First-principles data

We ran PET-OMAD-S+D3(BJ) (machine-learned potential) on the Sb_Se defect in ordered CdSe0.5Te0.5 in P3m1, trigonal (1/9 substitution) and found that its substitution energy is 1.67 eV.